* alpha-MoNa2O4, neutral vacant sodium site (Va_Na), 28-atom cell: DFT (r2SCAN) calculated width of the largest electronic gap close to E_F 4.656 eV, calculated energy separation between the highest filled and lowest empty states 0.000 eV; vs experiment: undoped MoNa2O4 (Fd-3m): optical gap = 4.57 eV (absorption edge from [F(R)hv]^2 plot, UV-Vis diffuse reflectance)
* ScGaAl2Se6 (R3): DFT-LDA calculated width of the largest electronic gap close to E_F 0.664 eV, calculated energy separation between the highest filled and lowest empty states 0.664 eV
* wurtzite ZnSe (P63mc), under +2% of biaxial strain in the (0001) plane: hybrid DFT (HSE06) calculated width of the largest electronic gap close to E_F 2.418 eV, calculated energy separation between the highest filled and lowest empty states 2.418 eV; vs experiment: unstrained ZnSe (wurtzite, P63mc): band gap = 2.8 eV
* BaTiO3 (Pmm2), under +1.5% of biaxial strain in the (100) plane: HSEsol calculated width of the largest electronic gap close to E_F 3.247 eV, calculated energy separation between the highest filled and lowest empty states 3.247 eV; vs experiment: unstrained BaTiO3 (tetragonal perovskite): band gap = 3.2 eV (approximate value)
* trigonal GaInSe2 (P3m1), neutral gallium-on-indium antisite defect (Ga_In) (site 3 of 3), 36-atom cell: HSE06@PBE calculated width of the largest electronic gap close to E_F 1.173 eV, calculated energy separation between the highest filled and lowest empty states 1.173 eV
* rhombohedral AlIn3O6 (R3), germanium at the indium position (Ge_In) (site 2 of 3), 1 in 12: DFT (PBE) calculated width of the largest electronic gap close to E_F 1.381 eV, calculated energy separation between the highest filled and lowest empty states 0.000 eV
* WMoS4, neutral S vacancy (next to 2 Mo and 1 W) in a sheet, 36-atom cell: GFN1-xTB (tight binding) calculated width of the largest electronic gap close to E_F 1.103 eV, calculated energy separation between the highest filled and lowest empty states 1.103 eV
* orthorhombic VTaO5 (Pmm2): DFT (PBE) calculated width of the largest electronic gap close to E_F 0.887 eV, calculated energy separation between the highest filled and lowest empty states 0.887 eV